First-principles data

At the PBE level, MnZnSb₂O₇ (C2, No. 5) shows a lowest optical phonon frequency at Γ (imaginary shown as negative) of 31.60 cm⁻¹. According to HSE06, CrBr₂ (chromium bromide) (P3̄m1, No. 164) has a computed band gap E_g of 0.00 eV.